Simulation summary

We ran r2SCAN+rVV10 on Al(NMe2)3 adsorbed on bare monoclinic ZrO2(-111) (intact molecule, surface coverage 0.75 nm^-2) and found that its shortest bond from adsorbate N to surface Zr is 2.35 Å, its shortest bond from adsorbate Al to surface O is 1.77 Å, its largest change in Al–N bond distance upon adsorption is 0.170 Å and its largest change in C–N bond distance upon adsorption is 0.034 Å. When HNMe2 adsorbed on bare ZrN(100) (coverage 0.73 per nm², intact) is calculated with r2SCAN+rVV10, the shortest bond from adsorbate N to surface Zr is 2.48 Å and the largest change in C–N bond distance upon adsorption is 0.017 Å.